[BLYP] CaAu2Sn7 (space group I4/mmm): density of states within about 0.2 eV of the Fermi energy = 0.541 states/eV per atom
[PBEsol] orthorhombic Hf₂TaCoSi₄ (space group Pmm2, #25): density of states within about 0.2 eV of the Fermi energy = 0.519 states/eV per atom
[HSE06] orthorhombic lead hafnate (space group Ima2, #46): electron effective mass = 0.41 m0
[LDA] tetragonal Cr₅Ir (space group P4/mmm, #123), P = 8 GPa: density of states within about 0.2 eV of the Fermi energy = 1.025 states/eV per atom